At the r2SCAN+rVV10 level, Gd–Ce co-doped polar o-phase HfO₂ (Pca2_1) with Gd on 6.25% and Ce on 3.12% of cation sites, compensated by vacancies on 1.56% of O sites (zero pressure, one Hf₂₉Gd₂CeO₆₃ SQS) (remark: not checked against measurements) shows a mean high-frequency relative permittivity of 4.77. At the PBEsol level, Lu-substituted m-phase ZrO₂ (P21/c) with a Lu cation fraction of 12.5% and a compensating O-vacancy fraction of 3.12% (zero pressure, one Zr₂₈Lu₄O₆₂ SQS) (remark: not checked against measurements) shows a mean high-frequency relative permittivity of 5.12. According to LDA, P42/nmc-phase Hf₀.₅Zr₀.₅O₂ whose cation sites are 6.25% Ni and whose O sites are 3.12% vacant, the vacancies compensating the dopant (zero pressure, one Hf₁₅Zr₁₅Ni₂O₆₂ SQS) (remark: not checked against measurements) has a mean high-frequency relative permittivity of 5.46. At the r2SCAN level, t-phase (P42/nmc) HfO₂ with La and Sc dopants on 3.12% and 3.12% of the cation sites and compensating vacancies on 1.56% of the O sublattice (zero pressure, one Hf₃₀LaScO₆₃ SQS) (remark: not checked against measurements; the tetragonal cell is distorted, and is tetragonal only on average) shows a mean high-frequency relative permittivity of 4.70. According to HSE06, P21/c Hf₀.₅Zr₀.₅O₂ co-doped with 6.25% Gd on the cation sublattice and 3.12% F on the anion sublattice (zero pressure, one Hf₁₅Zr₁₅Gd₂O₆₂F₂ SQS) (remark: not checked against measurements) has a mean high-frequency relative permittivity of 4.30. According to PBEsol, tetragonal (P42/nmc) Hf0.5Zr0.5O2 with Eu on 6.25% of the cation sites and compensating vacancies on 1.56% of the O sites (stress-free, one quasi-random Hf15Zr15Eu2O63 cell) (remark: not checked against measurements) has a mean high-frequency relative permittivity of 5.31. At the r2SCAN+rVV10 level, P42/nmc-phase HfO₂ whose cation sites are 12.5% Y and whose anion sites are 6.25% F (zero pressure, one Hf₂₈Y₄O₆₀F₄ SQS) (remark: not checked against measurements; the tetragonal cell is distorted, and is tetragonal only on average) shows a mean high-frequency relative permittivity of 4.52. According to HSE06, cerium-doped tetragonal-phase Hf₀.₅Zr₀.₅O₂ (P42/nmc), doping level 18.8% of cation sites (zero pressure, one Hf₁₃Zr₁₃Ce₆O₆₄ SQS) (remark: not checked against measurements; the tetragonal cell is distorted, and is tetragonal only on average) has a mean high-frequency relative permittivity of 4.79. According to LDA, Sc-substituted m-phase ZrO₂ (P21/c) with a Sc cation fraction of 18.8% and a compensating O-vacancy fraction of 4.69% (zero pressure, one Zr₂₆Sc₆O₆₁ SQS) (remark: not checked against measurements) has a mean high-frequency relative permittivity of 5.09. According to r2SCAN+rVV10, P42/nmc-phase ZrO₂ whose cation sites are 6.25% Y and whose O sites are 1.56% vacant, the vacancies compensating the dopant (coherent with the (001) plane of the polar phase at +2% biaxial strain, in its own most stable orientation, one SQS supercell (Zr₃₀Y₂O₆₃)) (remark: not checked against measurements; the tetragonal cell is distorted, and is tetragonal only on average) has a mean high-frequency relative permittivity of 4.84. At the r2SCAN+rVV10 level, the tetragonal polymorph of HfO₂ (P42/nmc) with 3.12% of its cation sites taken by Al and 3.12% by Nb (zero pressure, one Hf₃₀AlNbO₆₄ SQS) (remark: not checked against measurements; the tetragonal cell is distorted, and is tetragonal only on average; the cell is held, and may deform if free) shows a mean high-frequency relative permittivity of 4.74. According to HSE06, tetragonal (P42/nmc) Hf0.5Zr0.5O2 with Y on 3.12% of the cation sites, Sc on 3.12% of the cation sites and compensating vacancies on 1.56% of the O sites (stress-free, one quasi-random Hf15Zr15YScO63 cell) (remark: not checked against measurements) has a mean high-frequency relative permittivity of 4.55. According to PBEsol, tetragonal (P42/nmc) HfO2 with Yb on 18.8% of the cation sites and compensating vacancies on 4.69% of the O sites (stress-free, one quasi-random Hf26Yb6O61 cell) (remark: not checked against measurements; the tetragonal cell is distorted, and is tetragonal only on average; nearer to cubic than to tetragonal) has a mean high-frequency relative permittivity of 4.98. At the LDA level, tetragonal (P42/nmc) ZrO2 with Gd on 6.25% of the cation sites, Si on 3.12% of the cation sites and compensating vacancies on 1.56% of the O sites (stress-free, one quasi-random Zr29Gd2SiO63 cell) (remark: not checked against measurements) shows a mean high-frequency relative permittivity of 5.44. According to r2SCAN+rVV10, Dy-substituted m-phase HfO₂ (P21/c) with a Dy cation fraction of 18.8% and a compensating O-vacancy fraction of 4.69% (zero pressure, one Hf₂₆Dy₆O₆₁ SQS) (remark: not checked against measurements) has a mean high-frequency relative permittivity of 4.42. At the HSE06 level, P42/nmc-phase HfO₂ whose cation sites are 6.25% Sc and whose anion sites are 3.12% F (zero pressure, one Hf₃₀Sc₂O₆₂F₂ SQS) (remark: not checked against measurements) shows a mean high-frequency relative permittivity of 4.37.